formula & space group & system & theory & remark & result \\
\hline
WSe$_{2}$ & - & two-dimensional (2D) nanosheet & GFN1-xTB (tight binding) & - & average in-plane Young's modulus of the sheet 106.7 N/m \\
TaSbO5 & Pm & - & PET-OMat-S (machine-learned potential) & - & mean atomic volume 14 Å³/atom \\
ordered Cd$_{0.5}$Zn$_{0.5}$PtF$_{6}$ & No. 2 & - & PBE+rVV10L & doubtful: it includes the strain energy of another functional's geometry & heat of formation -1.7 eV per atom \\
In2GaAl2Sb5 & Cm & -3% biaxial strain in the (001) plane & rSCAN & - & theoretical band gap 0.7 eV \\